Calculated properties

orthorhombic Al$_{3}$BP$_{3}$As in Pmm2, No. 25, biaxially strained by -0.75% in the (001) plane by mBEEF -> V/N 18.3 Å3/atom